DFT results

- V_O–2H complex near the interface of a-Al2O3 on a-InGa3Zn2O8, d_int = 0.8 Å (in a-InGa3Zn2O8, from interface #2): HISS (remark: one site in one model; shallow levels aren't counted; the passivant doesn't stay bonded at the defect) stable charge state q at E_F = E_V (amorphous InGa3Zn2O8) 4 e, thermodynamically stable charge state for E_F at the a-InGa3Zn2O8 CBM 2 e
- oxygen vacancy with incorporated nitrogen near the interface between amorphous HfO2 and the amorphous InGa3Zn2O8 beneath it, d_int = 5.8 Å (in a-HfO2, from interface #1): DFT (r2SCAN) (remark: one site in one model; shallow levels aren't counted; includes a wider rearrangement of the stack) stable charge state q at E_F = E_V (amorphous InGa3Zn2O8) 4 e, thermodynamically stable charge state for E_F at the a-InGa3Zn2O8 CBM 2 e